First-principles data

Task: estimate the r²SCAN+rVV10 result for a neutral Cs vacancy (V_Cs) in caesium octahydrotriborate (Cmcm) (72-atom supercell).
Answer: net spin magnetic moment per cell 1 μB and max. atomic spin moment ms 0.077 μB